- LiY3SiS7 (P6_3): r²SCAN+rVV10, for one domain at 0 K unsigned longitudinal piezoelectric modulus d in the c direction 61.5 pC/N
- AgNbCl6 (P312): r²SCAN+rVV10 calculated E_gap 1.30 eV
- Tl2InTe2Se2 (P-4m2): r²SCAN+rVV10, from the optical spectrum ωp,intra 4.92 eV
- NbS2I2 (P-1): r²SCAN+rVV10 m*_DOS,e 2.07 m_0, electron effective mass in the lightest direction 0.72 m_0, largest principal value of the conduction-band effective mass tensor 10.64 m_0, splitting between the lowest and next conduction bands at the conduction band minimum 0.61 eV, valence-band DOS effective mass 3.43 m_0, effective hole mass mh* along the direction of smallest mass 1.33 m_0
- LuOI (lutetium oxyiodide) (P4/nmm): r²SCAN+D4 ΔEf -2.95 eV/atom
- Bi2O2BrCl3 (Cm): r²SCAN+rVV10 density 6.10 g/cm³, decomposition energy (negative if stable) 29 meV per atom, E_coh per atom 3.16 eV/atom
- TbRhSi3 (I4mm): DFT-r2SCAN volume per atom 16.9 A^3/atom
- Na2S (disodium sulfide) (P6_3/mmc): DFT-HSE06 calculated E_gap 2.80 eV
- Rb3Hg4Ge3F19 (C2/m): HSE06, of the electrons alone, at long wavelengths index of refraction 1.458, Δn 0.184
- ErNb3C4 (R-3m): DFT-r2SCAN Allen-Dynes logarithmic average frequency ωln calculated with the r2SCAN functional 24.0 meV, λL (clean limit, r2SCAN) 62 nm, ξ0 (clean limit, r2SCAN) 14 nm, relative spread of the superconducting gap Δk across the Fermi surface in r2SCAN 30 %, twice the first moment of the Eliashberg function α²F(ω) in r2SCAN 1592 meV², pair-breaking current density in the absence of defects 184 MA/cm²
- InTa(PO4)2 (P21/c): DFT-r2SCAN ΔEf -2.45 eV/atom
- BaCdGa (P-6m2): DFT (LDA) net spin moment 0.00 Bohr magnetons per atom
- La3WO6(BO3) (P6_3): DFT-r2SCAN net spin moment 0.00 Bohr magnetons per atom
- SnGeTe2 (R3m): r²SCAN+rVV10 density 6.27 g/cm³, decomposition energy (negative if stable) 28 meV per atom, E_coh per atom 3.28 eV/atom
- BiInTe3 (R3m): a learned potential, harmonic, on a structure that the potential relaxed and DFT didn't lowest Γ-point optical phonon frequency from a machine-learned potential (negative if imaginary) 39 cm⁻¹, ML-potential frequency of the top Gamma-point phonon excluding the LO shift 148 cm⁻¹, lowest cell-doubling zone-boundary phonon frequency (MLIP, imaginary modes shown as negative) 19 cm⁻¹, most negative phonon frequency (MLIP, 0 if no imaginary modes) 0 cm⁻¹, phonon ω_max (MLIP) 156 cm⁻¹, MLIP-predicted mean phonon wavenumber 86 cm⁻¹
- BaMg3Hg2 (P6/mmm): DFT-PBEsol net spin moment 0.00 Bohr magnetons per atom
- LiGeTaO5 (Cc): G0W0 from r²SCAN (with r²SCAN's spin-orbit coupling added) calculated spin-orbit-corrected G0W0 minimum direct gap 6.25 eV, calculated G₀W₀+SOC gap difference Eg(direct) − Eg(fundamental) 0.00 eV
- pyrite-type nickel diarsenide: r²SCAN, from the optical spectrum ωp,intra 2.38 eV
- Ba2SrBiN (Amm2): DFT-HSE06 calculated E_gap 0.27 eV
- Li2ZnO2 (P4_2/nmc): r²SCAN+D4 volume per atom 9.5 A^3/atom
- Th2SnPo (R-3m): DFT-r2SCAN Allen-Dynes logarithmic average frequency ωln calculated with the r2SCAN functional 7.2 meV, twice the first moment of the Eliashberg function α²F(ω) in r2SCAN 26 meV²
- Hg2IF3 (Cm): DFT-HSE06 calculated minimum direct energy gap 1.75 eV
- TlLaO2 (R3m): DFT-r2SCAN volume per atom 19.6 A^3/atom
- Li2Si6O13 (Cc): r²SCAN+rVV10 volume per atom 13.5 A^3/atom